Ga$_4$InP$_3$As$_2$ in R3m, no. 160, (10$\bar{1}$0)-plane biaxial strain: +2%; PBEsol; hole mass (harmonic mean over directions) 0.107 m_e; energy relative to the unstrained cell 7.930 meV/atom; mean in-plane stress, positive in tension 2.894 GPa
NiCoGeSi in P2$_1$, no. 4, (100)-plane biaxial strain: -1.5%; MS2; density of states at the Fermi level 0.458 states/eV per atom
Ru$_2$LaNaO$_6$ in P4/mmm, no. 123; SevenNet-l3i5 (machine-learned potential); energy of formation -1.65 eV per atom
AlScN$_2$ in C2/m, no. 12, -2% [001] uniaxial strain; PBEsol; static permittivity 37.6
Ti$_2$LaBaO$_6$ in Fm$\bar{3}$m, no. 225; r²SCAN; bulk modulus 192 GPa
PtSnVSe$_6$ in P3m1, no. 156; LDA; net moment 0.14 μB per atom
ZrSi3C2Ge2 in P3m1; rVV10; energy of formation 0.17 eV per atom
bcc Nb; PBE (remark: doubtful); bulk modulus 170 GPa [measured: bulk modulus = 170.2 GPa (bcc)]